Computed values

crystal & case & method & remark & change in electronic energy from triplet to quintet [eV] \\
\hline
gaseous Nb(NEt2)2⁻ & triplet, anion of: bis(diethylamido)niobium & PBE0-D3(BJ)//ωB97X-D3(BJ) & - & 0.15 \\
gaseous OsOCl⁺ & triplet, cation of: chlorooxoosmium & B2GP-PLYP-D3(BJ)//ωB97X-D3(BJ) & a ground state's spin is unsure & 0.47 \\
gaseous ReMe3 & name: trimethylrhenium & r2SCAN-D4//ωB97X-D3(BJ) & - & 0.52 \\
gaseous RhOCl & name: chlorooxorhodium & r2SCAN-D4//ωB97X-D3(BJ) & - & 0.33 \\
gaseous MoCp(CO)⁺ & triplet, cation of: carbonyl(cyclopentadienyl)molybdenum & PBE0-D3(BJ)//ωB97X-D3(BJ) & - & 0.35 \\
gaseous RuF3⁺ & triplet, cation of: ruthenium trifluoride & PBE0-D3(BJ)//ωB97X-D3(BJ) & a ground state's spin is unsure & -0.02 \\
gaseous Mo(allyl)(CO)⁻ & triplet, anion of: (allyl)(carbonyl)molybdenum & B2GP-PLYP-D3(BJ)//ωB97X-D3(BJ) & a ground state's spin is unsure; spin-contaminated & 0.23 \\
gaseous RhClBr⁺ & triplet, cation of: bromochlororhodium & B2GP-PLYP-D3(BJ)//ωB97X-D3(BJ) & a ground state's spin is unsure; spin-contaminated & 0.05 \\
gaseous Ta(NH2) & name: amidotantalum & r2SCAN-D4//ωB97X-D3(BJ) & - & 0.17 \\
gaseous Cr(acac)3⁺ & triplet, cation of: tris(acetylacetonato)chromium & B2GP-PLYP-D3(BJ)//ωB97X-D3(BJ) & a ground state's spin is unsure & 0.05 \\
gaseous MoCp(NH2) & name: amido(cyclopentadienyl)molybdenum & B2GP-PLYP-D3(BJ)//ωB97X-D3(BJ) & - & 0.33 \\
gaseous PdOCl⁺ & triplet, cation of: chlorooxopalladium & B2GP-PLYP-D3(BJ)//ωB97X-D3(BJ) & - & 0.12 \\
gaseous Mo(OMe)3⁻ & triplet, anion of: trimethoxomolybdenum & r2SCAN-D4//ωB97X-D3(BJ) & - & 0.11 \\
gaseous Fe(C6H6) & name: (benzene)iron & PBE0-D3(BJ)//ωB97X-D3(BJ) & - & 0.23 \\
gaseous Fe(allyl)⁺ & triplet, cation of: (allyl)iron & r2SCAN-D4//ωB97X-D3(BJ) & a ground state's spin is unsure & 0.21 \\
gaseous Ta(NMe2) & name: (dimethylamido)tantalum & ωB97M-V//ωB97X-D3(BJ) & - & 0.55 \\
gaseous WCl(OH) & name: chloro(hydroxo)tungsten & PBE0-D3(BJ)//ωB97X-D3(BJ) & a ground state's spin is unsure & -0.09 \\
gaseous MoCp(CO)2⁺ & triplet, cation of: dicarbonyl(cyclopentadienyl)molybdenum & ωB97M-V//ωB97X-D3(BJ) & a ground state's spin is unsure & 0.45 \\
gaseous ReO(NH2) & name: amidooxorhenium & B2GP-PLYP-D3(BJ)//ωB97X-D3(BJ) & - & 0.53 \\
gaseous RuI(CO)⁺ & triplet, cation of: carbonyliodoruthenium & r2SCAN-D4//ωB97X-D3(BJ) & - & 0.52 \\
gaseous WCl2(OH)⁻ & triplet, anion of: dichloro(hydroxo)tungsten & B2GP-PLYP-D3(BJ)//ωB97X-D3(BJ) & a ground state's spin is unsure & 0.15 \\
gaseous RuHF2⁺ & triplet, cation of: difluorohydridoruthenium & B2GP-PLYP-D3(BJ)//ωB97X-D3(BJ) & - & 0.10 \\
gaseous TaBr & name: tantalum monobromide & ωB97M-V//ωB97X-D3(BJ) & a ground state's spin is unsure & 0.23 \\
gaseous RuMeCl2⁺ & triplet, cation of: dichloro(methyl)ruthenium & r2SCAN-D4//ωB97X-D3(BJ) & a ground state's spin is unsure & -0.09 \\